Calculated properties

Q: What does r2SCAN meta-GGA give for tetragonal NbAu2CuTe4 (P-42m)?
A: The volume is 29.3 Å^3/atom.

Q: What does r²SCAN+rVV10 give for CsRb2VTe4 (Cmc21)?
A: The volume is 42.5 Å^3/atom.

Q: What does r²SCAN+rVV10 give for rhombohedral SnAlGaLiSb (R3m)?
A: The volume is 24.5 Å^3/atom.

Task: estimate the r2SCAN meta-GGA result for Ta2CN (P4/mmm).
Answer: volume 10.9 Å^3/atom

Task: estimate the r2SCAN meta-GGA result for Ti3SnO7 (P21/m).
Answer: volume 12.0 Å^3/atom

Task: estimate the r²SCAN+rVV10 result for cubic AuGe4P3 (P-43m).
Answer: volume 22.2 Å^3/atom

Q: What does r2SCAN meta-GGA give for tetragonal MgKAs (P4/nmm)?
A: The volume is 26.7 Å^3/atom.

Task: estimate the r2SCAN meta-GGA result for tetragonal SiC2 (P4_2/mmc).
Answer: volume 14.2 Å^3/atom

Task: estimate the DFT-LDA result for orthorhombic Ti2Sc6O13 (Amm2).
Answer: volume 12.3 Å^3/atom

Task: estimate the r2SCAN meta-GGA result for tetragonal BeAg2GeTe4 (I-4).
Answer: volume 28.7 Å^3/atom

Task: estimate the r2SCAN meta-GGA result for monoclinic KNa3CaFe3P4O16 (Pm).
Answer: volume 11.7 Å^3/atom

Q: What does r²SCAN+U give for monoclinic TiMgCu2O4 (P2/m)?
A: The volume is 11.4 Å^3/atom.